{"compound": "antipolar orthorhombic (Pbca) HfO2 with La on 12.5% of the cation sites and compensating vacancies on 3.12% of the O sites, with the dopants filling adjacent cation planes in turn, normal to the polar phase's a axis", "system": "unstrained Hf28La4O62 supercell", "method": "r2SCAN+rVV10", "effective coordination number around La": 7.0, "mean bond length of lanthanum atoms [Å]": 2.434, "effective coordination number around Hf": 6.5, "mean bond length of hafnium atoms [Å]": 2.125, "effective coordination number around O": 3.2, "mean bond length of oxygen atoms [Å]": 2.137}